We ran r2SCAN meta-GGA on a small hole polaron in epsilon-In$_{2}$S$_{3}$ (remark: no self-trapped carrier was found) and found that its energy gain upon self-trapping is 0.00 eV.

When a small hole polaron in CuAu-ordered GaSb$_{0.5}$As$_{0.5}$ is calculated with r2SCAN+rVV10 (remark: no self-trapped carrier was found), the energy gain upon self-trapping is 0.00 eV.